Calculated properties

| Crystal | System | Method | Lattice parameter a [angstrom] | Geometric thickness (center to center of the outermost atoms) [angstrom] |
|---|---|---|---|---|
| H2O6P2Zr | two-dimensional structure | PBE | 5.487 | 6.100 |